Simulation summary

- clean (110) surface of tungsten in comparison with amorphous SiO2 bearing 4.1 OH per square nanometer, initial uptake of (cyclopentadienyl)tris(dimethylamido)hafnium after the inhibitor trimethoxy(propyl)silane (100 Pa; a full layer wherever it stays), precursor at 10 Pa: transition-state theory on rev-vdW-DF2//r²SCAN+rVV10 (no better than guessing on published processes) (remark: this method missed its lab check on sticking probabilities; first steps on ideal surfaces, not a film's selectivity; one patch of a glass that a learned potential made; the slab has a lower form; this approach missed its lab check on selectivity) log10 of the uptake rate on W(110) over that on SiO2 (150 °C) -21.5